Ag2GeO3 (space group No. 9) | DFT (r2SCAN) | atomic volume: 15.0 Å³/atom
Bi2FeNb6 (space group No. 189), -1.5% biaxial strain in the (11-20) plane | HSEsol+SOC | density of states within about 0.2 eV of the Fermi energy: 0.558 states/eV per atom
Ti3PbO (space group Pm-3m) | optB88-vdW | net spin moment: 0.46 μ_B/atom
UNaKCl6 (space group No. 8) | hybrid DFT (HSE06) | calculated bandgap energy: 3.23 eV
MgAgCuSiSe2Te2 (space group No. 5) | hybrid DFT (HSE06) | E_f: -0.51 eV/atom
CuHf2As4 (space group No. 115) | hybrid DFT (HSE06) | density of states within about 0.2 eV of the Fermi energy: 0.138 states/eV per atom
In2AuAg2Co (space group No. 156), on the lattice of CoAg2CuIn2 | DFT (r2SCAN) | density of states within about 0.2 eV of the Fermi energy: 0.288 states/eV per atom | spin polarisation in the vicinity of the Fermi level: -21.24 % | highest spin moment of any atom: 1.825 μB
La4GeAsTe2 (space group No. 10) | hybrid DFT (HSE06) | E_f: -1.71 eV/atom
MoSi2-type PdTi2 (space group No. 139) | DFT (r2SCAN) | density of states within about 0.2 eV of the Fermi energy: 0.590 states/eV per atom | mean Fermi velocity ⟨v_F⟩: 4.501 10⁵ m/s
C16H11IO (space group No. 1) | rVV10 | m_h* (harmonic average over directions): 2.094 m_e
hexagonal WSi2 (space group P6222), -0.8% uniaxial strain along [1-100] | hybrid DFT (HSE06) | calculated bandgap energy: 0.43 eV [lab value: WSi2 (hexagonal, P6222): band gap = 0.4 eV (film, from temperature dependence of resistivity, resistivity versus temperature)]
ZnSnPb2S4 (space group No. 123) | PET-MAD-S 1.6 (machine-learned potential) (remark: without LO-TO splitting) | highest optical phonon frequency at Γ: 317 1/cm